Re3Si (Fm-3m, cubic) was studied in LDA (VWN), where its electronic density of states near the Fermi level (within about 0.2 eV) equals 0.806 states/eV per atom and its Fermi-surface average of vF equals 3.878 10⁵ m/s. HfMnCoSn (F-43m, cubic) was studied in WC, where its electronic density of states near the Fermi level (within about 0.2 eV) equals 0.284 states/eV per atom and its Fermi-surface average of vF equals 1.601 10⁵ m/s. BaCu4As2 (R-3m, rhombohedral) was studied in DFT (PBEsol), where its electronic density of states near the Fermi level (within about 0.2 eV) equals 0.281 states/eV per atom. FeCo5Li2 (I4/mmm) was studied in MS0, where its electronic density of states near the Fermi level (within about 0.2 eV) equals 0.730 states/eV per atom, its spin polarization near the Fermi level equals -61.26 % and its largest local magnetic moment (spin contribution) equals 2.626 μB. Within DFT-LDA, Sc3Ru2Ga (P4/mmm, tetragonal) ((001) plane strained biaxially by +2%) is found to have an electronic density of states near the Fermi level (within about 0.2 eV) of 0.510 states/eV per atom. Pt4Au3Sn (I4/mmm, tetragonal) (in the unit cell of Pt4Cu3Sn) was studied in AM05, where its electronic density of states near the Fermi level (within about 0.2 eV) equals 0.323 states/eV per atom. Mg4AlSe5 (I4/mmm, tetragonal) was studied in DFT (PBEsol), where its electronic density of states near the Fermi level (within about 0.2 eV) equals 0.090 states/eV per atom. Within rSCAN, FeRh2Al3 (P4/mmm) is found to have an electronic density of states near the Fermi level (within about 0.2 eV) of 0.362 states/eV per atom. SnWS2Se2 (P-3m1, trigonal) was studied in r²SCAN+rVV10, where its electronic density of states near the Fermi level (within about 0.2 eV) equals 0.241 states/eV per atom. Within DFT-LDA, NbMoTe4 (Amm2, orthorhombic) is found to have an electronic density of states near the Fermi level (within about 0.2 eV) of 0.616 states/eV per atom. In the lab, NiSi (Pnma) shows a Young's modulus of 132 GPa (average for polycrystalline thin film). nickel monosilicide (C2/m, monoclinic) was studied in DFT (PBEsol), where its electronic density of states near the Fermi level (within about 0.2 eV) equals 0.321 states/eV per atom, its GH equals 91.92 GPa, its Hill-averaged Young's modulus equals 238.1 GPa, its ν_VRH equals 0.295, its longitudinal sound speed in the polycrystalline material equals 7.203 km/s and its polycrystalline transverse sound velocity equals 3.882 km/s. TaMo2S3Se3 (Cm) was studied in mTASK, where its electronic density of states near the Fermi level (within about 0.2 eV) equals 0.262 states/eV per atom. Within DFT (PBEsol), V2CSn (Ama2) is found to have an electronic density of states near the Fermi level (within about 0.2 eV) of 0.866 states/eV per atom. Within DFT (PBEsol), Fe3Co3Pd2 (P4mm) (at 3 GPa) is found to have an electronic density of states near the Fermi level (within about 0.2 eV) of 0.685 states/eV per atom, a spin polarization near the Fermi level of -54.87 % and a largest local magnetic moment (spin contribution) of 2.833 μB. Within WC, Mg2Sc2Pt3 (R-3m, rhombohedral) ((0001) plane strained biaxially by +3%) is found to have an electronic density of states near the Fermi level (within about 0.2 eV) of 0.573 states/eV per atom. Within DFT (PBEsol), YPd4Cu2Al (R-3m, rhombohedral) is found to have an electronic density of states near the Fermi level (within about 0.2 eV) of 0.422 states/eV per atom. Zr2InN (P6_3/mmc, hexagonal) (+1% uniaxial deformation along [0001], cell otherwise fixed) was studied in r2SCAN meta-GGA, where its electronic density of states near the Fermi level (within about 0.2 eV) equals 0.407 states/eV per atom, its strain energy per atom equals 1.285 meV per atom and its uniaxial normal stress (compression negative) equals 2.283 GPa. AuZn3 (Pmm2) was studied in DFT-LDA, where its electronic density of states near the Fermi level (within about 0.2 eV) equals 0.227 states/eV per atom and its Fermi-surface average of vF equals 12.04 10⁵ m/s. Within OFR2, Co7Sn (Fm-3m, cubic) (in the unit cell of Pd7Sn) is found to have an electronic density of states near the Fermi level (within about 0.2 eV) of 1.010 states/eV per atom, a spin polarization near the Fermi level of -59.76 % and a largest local magnetic moment (spin contribution) of 1.908 μB. Within DFT (PBEsol), HfVMo2N4 (P3m1, trigonal) ((0001) plane strained biaxially by -1%) (remark: doubtful: the average over energy may be far from the value at the Fermi level itself, and can even change the other way) is found to have an electronic density of states near the Fermi level (within about 0.2 eV) of 0.436 states/eV per atom. Within DFT (PBEsol), Nb3FeCu (Fmmm, orthorhombic) ((001) plane strained biaxially by -1.5%) is found to have an electronic density of states near the Fermi level (within about 0.2 eV) of 1.111 states/eV per atom, a strain energy per atom of 3.107 meV per atom and a half-trace of the in-plane stress tensor (compression negative) of -2.258 GPa. Ti2Te (P6_3/mmc, hexagonal) was studied in r2SCAN meta-GGA, where its electronic density of states near the Fermi level (within about 0.2 eV) equals 0.714 states/eV per atom, its GH equals 57.52 GPa, its Hill-averaged Young's modulus equals 144.4 GPa, its elastic stiffness coefficient c11 equals 143.3 GPa, its elastic stiffness coefficient c12 equals 54.55 GPa and its elastic stiffness coefficient c13 equals 73.76 GPa. Pd3Au3In2 (Pmmm) (-1.5% uniaxial strain along [001]) was studied in TPSS (remark: doubtful: the k-mesh, or the interpolation on it, may be too coarse), where its electronic density of states near the Fermi level (within about 0.2 eV) equals 0.375 states/eV per atom. Within HSEsol+SOC, CaAg6Sn2 (P4/mmm, tetragonal) is found to have an electronic density of states near the Fermi level (within about 0.2 eV) of 0.211 states/eV per atom.